First-principles data

[r2SCAN+rVV10] freestanding Ga2O3 membrane with (001) faces and 6 cation layers, taken from the β polymorph (C2/m), orientation referred to a 12.2 Å × 3.0 Å × 5.8 Å cell, 2×1 periodic cell, after adsorption of 5 H2O per 37 Å² on each face (remark: not checked against measurements): interlayer spacing between cation layers 1 and 2 (numbered from the surface, averaged over both faces) = 2.721 Å, interlayer spacing between cation layers 2 and 3 (numbered from the surface, averaged over both faces) = 2.931 Å, interlayer spacing between cation layers 3 and 4 (numbered from the surface, averaged over both faces) = 2.710 Å